We ran harmonic transition-state theory on optB88-vdW//rev-vdW-DF2 on the reaction Ru(cymene)(tmm)* → Ru(cymene)* + tmm* on Ru(0001) precovered with 7.5 O per nm² (1.59 nm² cell, cymene: p-cymene, tmm: trimethylenemethane) (remark: the same calculation in rev-vdW-DF2 missed its lab check on clean surfaces' barriers; any barrier to entering the layer is left out; only an estimate, as no saddle converged; may be too fast, as any rise to the separated fragments isn't counted) and found that its log10(sr) at 300 °C, with sr the reactive sticking coefficient without blocking by the layer is 0.0.

When CH3CH2OH* dissociation to CH3CHOH* and H* on the PhEt-covered Mo(110) surface (1.7 PhEt/nm²) (1.75 nm² cell, PhEt: ethylbenzene) is calculated with harmonic transition-state theory on rev-vdW-DF2 (remark: this method missed its lab check on clean surfaces' barriers; the search may have missed a lower arrangement of the layer; any barrier to entering the layer is left out), the log10(sr) at 300 °C, with sr the reactive sticking coefficient without blocking by the layer is -2.9.